At the DFT-r2SCAN level, the neutral V(Zr) defect in ZrTi₄N₅ in R-3m, no. 166 (40-atom supercell, elemental reference states) (remark: doubtful: it includes the strain energy of another functional's geometry) shows a defect formation energy of 1.96 eV.

According to DFT-PBE, the Sb(S) defect (site 5 of 6) in WMoS₃Se in Cm, no. 8 (dopant: Sb, 8.33%) (remark: doubtful: the moment doesn't fit the electron count, so bands are partly filled on this k-mesh) has a M_tot per cell of 0.712 μB and a maximum site-projected spin moment of 0.188 μB.

According to HSE06@PBE, the (110) surface of 3C-SiC in F-43m (9.3 Å film, hydrogen-capped) has an E_vac − E_CBM of 2.71 eV.

At the DFT (LDA) level, FeMo₂Ni₂ in C2/m, no. 12 (remark: not the ground state; doubtful: it includes the strain energy of another functional's geometry) shows an E_f of 0.01 eV/atom.

According to DFT-PBEsol, the (100) surface of Ga₃As₂Sb in Imm2, no. 44 (d_slab = 4.1 Å) has a specific surface energy of 0.51 J m-2.

According to DFT-PBEsol, Cs₂TeBrCl₅ in I4mm, no. 107 has a mh* (harmonic average over directions) of 1.848 m_0, a Voigt–Reuss–Hill shear modulus of 6.27 GPa, an aggregate Young's modulus Y (VRH) of 15.83 GPa, a highest phonon frequency at q = 0 for the cell used in the calculation of 270.4 cm⁻¹, an energy of mixing ΔE_mix (reference states: Cs₂TeCl₆ and Cs₂TeBr₆, both in space group Fm-3m) of 2.275 meV atom⁻¹ and a polycrystalline Poisson's ratio ν (Hill average) of 0.262.

According to DFT-PBEsol, a (110) slab of MnRh (thickness ≈ 8 Å) has a mean density of states in a window of roughly ±0.2 eV centred on EF of 1.057 states/eV per atom, a spin polarization near EF of 38.54 % and a maximum site-projected spin moment of 3.705 μB.

At the DFT-PBE level, Ga substituting for Si in HfNiSi in I-4m2 (under -0.75% of biaxial strain in the (001) plane (on the ordered crystal's own axes), 1 in 8) shows an a of 4.059 Å, a c-axis length of 5.852 Å, an average of the 4 shortest interatomic distances from the doping site of 2.545 Å and a relative change in mean atomic volume of 0.623 %.

At the DFT-r2SCAN level, Mg₃Cd₅S₈ in Pm, no. 6 shows a theoretical band gap of 2.39 eV.

At the LAK level, NbWO₄ in P-42₁m, no. 113 (remark: doubtful: it includes the strain energy of another functional's geometry) shows an E_f of -2.42 eV/atom.

At the DFT-PBE level, LaIrNiAs₂ in Cmme, no. 67 shows an a of 6.156 Å, a b of 6.162 Å and a c-axis length of 9.728 Å.

At the revPBE level, the (100) surface of RhCuAl₄ in I422, no. 97 (d_slab = 6.0 Å) shows a work function φ of 4.05 eV.

At the DFT-PBE level, TiMoN in I4₁md, no. 109 (remark: doubtful: it includes the strain energy of another functional's geometry) shows an E_f of -0.94 eV/atom.

At the DFT-PBE level, MgZn₂S₂Se in I-4m2, no. 119 shows a lowest optical phonon frequency at Γ (imaginary shown as negative) of 65.04 cm⁻¹.

According to DFT (LDA), a 2D sheet of Janus PtSSe in P3m1, no. 156 (layer number N = 1) has a theoretical lowest direct bandgap of 1.561 eV.

According to DFT-PBEsol, the (100) surface of CuGaO2 in Pna21 (5.3 Å film) has an ionization potential (IP) of 4.74 eV.